Computed values

DFT (r2SCAN) gives Fe6Al2B in P-62m a heat of formation of -0.18 eV atom⁻¹.

hybrid DFT (HSE06) gives NbRhAl2 in Cmmm a density of electronic states g(E) within roughly 0.4 eV on either side of the Fermi level of 0.277 states/eV per atom.

hybrid DFT (HSE06) gives a (10-10) slab of D019 Fe3Ga in P63/mmc (film 8.8 angstroms in thickness) a magnetic moment per atom of 2.06 μB/atom.

DFT-PBEsol predicts that a (11-20) slab of Hf2CoCuGe2 in P3m1 (film 8.1 angstroms in thickness) has a γ_surf of 2.16 J/m².

GW (G₀W₀@r²SCAN) predicts that a neutral O vacancy (site 5 of 8) in Cd4Sn5GeO16 in P-1 (26-atom cell) has a theoretical largest eigenvalue gap in the neighborhood of the Fermi level of 2.209 eV and a theoretical gap between the highest occupied and lowest unoccupied levels of 2.209 eV.

DFT-PBEsol predicts that WRh2 in Pnma has a density of electronic states g(E) within roughly 0.4 eV on either side of the Fermi level of 0.566 states/eV per atom.

DFT-PBEsol gives Sn_Ge in Cu2GeS2Se in Imm2 (sublattice concentration 1/5) a density of electronic states g(E) within roughly 0.4 eV on either side of the Fermi level of 0.107 states/eV per atom.

DFT-PBEsol gives Vac_Pt^× (site 4 of 4) in Sr3YPt8 in Cm (36-atom host supercell) a density of electronic states g(E) within roughly 0.4 eV on either side of the Fermi level of 0.591 states/eV per atom.

SevenNet-l3i5 (machine-learned potential) predicts that a (100) slab of layered perovskite SRO214 (film 5.7 angstroms in thickness) has a γ_surf of 0.93 J/m².

DFT (r2SCAN) gives a (001) film of Ir2Rh (about 11 Å thick) a workfunction of 5.37 eV.

r²SCAN+D4 gives a (010) slab of La6CuSe5 in C2/m (film 19.1 angstroms in thickness) a density of electronic states g(E) within roughly 0.2 eV on either side of the Fermi level of 0.605 states/eV per atom.

hybrid DFT (HSE06) gives a thin (110)-oriented layer of Au2Al (~10 Å thick, outermost Au replaced by Hg) a workfunction of 4.53 eV.

DFT (r2SCAN) predicts that a (111) slab of Ni6In2C in Fm-3m (film 17.3 angstroms in thickness) has a density of electronic states g(E) within roughly 0.2 eV on either side of the Fermi level of 0.588 states/eV per atom.

DFT (r2SCAN) predicts that LiMnSb in P4/nmm has a largest local spin magnetic moment μ_spin of 4.345 μ_B.

DFT (LDA) gives Y12SiGeTe6Se4 in C2/m (remark: doubtful: it includes the strain energy of another functional's geometry) a mixing energy relative to Y6SiTe3Se2 and Y6GeTe3Se2 in the C2/m structure of 0.035 meV/atom.

DFT (r2SCAN) gives Cs2KInF4 in Cm a shear sound speed (polycrystalline) of 1.219 km/s and a Debye characteristic temperature from elastic data of 139.9 K.

r²SCAN+rVV10 gives C_i^× in WCrCo2 in P4/mmm (32-atom host supercell) a density of electronic states g(E) within roughly 0.4 eV on either side of the Fermi level of 0.782 states/eV per atom.

DFT (r2SCAN) predicts that the (11-20) surface of CaRuGa2 in R-3m (4.2 Å film) has a workfunction of 2.98 eV.

DFT (r2SCAN) gives Au2AgZn in R-3m a V/N of 16.7 Å³/atom.

GAM predicts that Y2Ni4Ge3Si in P-4m2 has a density of electronic states g(E) within roughly 0.4 eV on either side of the Fermi level of 0.555 states/eV per atom.

hybrid DFT (HSE06) predicts that CeMo2CSi2 in P4/mmm has a density of electronic states g(E) within roughly 0.4 eV on either side of the Fermi level of 0.585 states/eV per atom.

DFT (r2SCAN) gives Ge_P in CsNaPH in P3m1 (16.7% Ge substitution) (remark: doubtful) an average distance from the dopant atom to the nearest neighboring atom of 1.615 Å.

DFT (r2SCAN) gives Hf6FeGe2 in P31m a density of electronic states g(E) within roughly 0.4 eV on either side of the Fermi level of 0.919 states/eV per atom.

hybrid DFT (HSE06) gives Sr2Zn2As3 in C2/m a theoretical largest eigenvalue gap in the neighborhood of the Fermi level of 0.658 eV and a theoretical gap between the highest occupied and lowest unoccupied levels of 0.658 eV.

PET-OMat-S (machine-learned potential) gives Zr3Ru2NiGa3 in P-62m a V/N of 16.7 Å³/atom.

PET-OMat-S (machine-learned potential) gives a (10-10) slab of Sc8Te in P-62m (film 14.5 angstroms in thickness) a γ_surf of 1.19 J/m².

DFT (LDA) gives Hf2MnCo3 in R-3m a magnetic moment per atom of 0.36 μB/atom.

DFT-PBEsol predicts that the (10-10) surface of MgLaPd2Ge2 in P-3m1 (7.5 Å film) has a workfunction of 4.56 eV.

DFT (r2SCAN) predicts that a thin (001)-oriented layer of TiPdP (thickness: approx. 11 Å, indexing: ordered cell, substitution: Zr for outermost Ti) has a density of electronic states g(E) within roughly 0.2 eV on either side of the Fermi level of 0.684 states/eV per atom.

DFT-PBEsol gives a neutral Pu vacancy in PuNi2Si2 in I4/mmm (40-atom cell, from the pure elements) an E_form of 4.27 eV.

hybrid DFT (HSE06) predicts that Co8P8Te5Se3 in P1 has a theoretical E_g of 1.08 eV.

hybrid DFT (HSE06) gives a (110) film of HfPd2Sn (about 9 Å thick) a workfunction of 4.23 eV.